alpha-sodamide (space group Fddd) by r2SCAN meta-GGA → wavenumber of the most intense infrared band 262 cm^-1, intensity of the strongest infrared line 131 km/mol, total integrated IR intensity 649 km/mol, highest longitudinal-optic (LO) polar mode frequency 3449 cm^-1
triclinic V4Mo2O13 (space group P1) by r²SCAN+U and HSE06 → wavenumber of the most intense infrared band 729 cm^-1, intensity of the strongest infrared line 2053 km/mol, total integrated IR intensity 20177 km/mol, highest longitudinal-optic (LO) polar mode frequency 978 cm^-1
monoclinic CdC5ONH5Cl2 (space group C2/c) by r²SCAN+rVV10 and r²SCAN → wavenumber of the most intense infrared band 1534 cm^-1, intensity of the strongest infrared line 845 km/mol, total integrated IR intensity 4134 km/mol, highest longitudinal-optic (LO) polar mode frequency 3490 cm^-1
monoclinic LaAgTeSe (space group P2_1/c) by r²SCAN+rVV10 and r²SCAN → wavenumber of the most intense infrared band 141 cm^-1, intensity of the strongest infrared line 200 km/mol, total integrated IR intensity 921 km/mol, highest longitudinal-optic (LO) polar mode frequency 189 cm^-1
orthorhombic La2CoO4 (space group Cmce) by r²SCAN+U and HSE06 → wavenumber of the most intense infrared band 226 cm^-1, intensity of the strongest infrared line 1924 km/mol, total integrated IR intensity 6018 km/mol, highest longitudinal-optic (LO) polar mode frequency 673 cm^-1
rhombohedral CaMnO2 (space group R-3m) by r²SCAN+U and HSE06 → wavenumber of the most intense infrared band 290 cm^-1, intensity of the strongest infrared line 1666 km/mol, total integrated IR intensity 2763 km/mol, highest longitudinal-optic (LO) polar mode frequency 571 cm^-1
KNp(SO4)2 (space group P-1) by r²SCAN and HSE06 → wavenumber of the most intense infrared band 1146 cm^-1, intensity of the strongest infrared line 2043 km/mol, total integrated IR intensity 7728 km/mol, highest longitudinal-optic (LO) polar mode frequency 1256 cm^-1
Ga2Al4O9 (space group P-3c1) by r2SCAN meta-GGA → wavenumber of the most intense infrared band 547 cm^-1, intensity of the strongest infrared line 4539 km/mol, total integrated IR intensity 11887 km/mol, highest longitudinal-optic (LO) polar mode frequency 844 cm^-1
monoclinic C5H11KO8S (space group P2_1) by r²SCAN+rVV10 and r²SCAN → wavenumber of the most intense infrared band 3387 cm^-1, intensity of the strongest infrared line 1621 km/mol, total integrated IR intensity 11666 km/mol, highest longitudinal-optic (LO) polar mode frequency 3630 cm^-1
cubic MgVO2 (space group Fd-3m) by r²SCAN+U and HSE06 → wavenumber of the most intense infrared band 441 cm^-1, intensity of the strongest infrared line 1079 km/mol, total integrated IR intensity 2237 km/mol, highest longitudinal-optic (LO) polar mode frequency 657 cm^-1
alpha-lithium gallium oxide by r2SCAN meta-GGA → wavenumber of the most intense infrared band 337 cm^-1, intensity of the strongest infrared line 1604 km/mol, total integrated IR intensity 2534 km/mol, highest longitudinal-optic (LO) polar mode frequency 681 cm^-1
BaSnGe3O9 (space group P-6c2) by r2SCAN meta-GGA → wavenumber of the most intense infrared band 782 cm^-1, intensity of the strongest infrared line 2082 km/mol, total integrated IR intensity 8538 km/mol, highest longitudinal-optic (LO) polar mode frequency 911 cm^-1